First-principles data

According to RPBE//rev-vdW-DF2, cyclo-[C(C(C)(CH2))CCC(CH2)CHCH] on Ru(10-15) (remark: the same calculation in rev-vdW-DF2 missed its lab check) has a formation energy (against CH4(g) and H2(g)) of 11.95 eV.